With HSE, we obtain for interstitial H in amorphous InGaZnO4 of low density (5.24 g/cm³) (mean over 5 sites with 1 In around the site) (remark: a learned potential made the glass; probably too shallow; leaves out levels buried in the valence band) an occupied Kohn–Sham level of H with respect to the conduction-band bottom at charge -1 of -2.17 eV.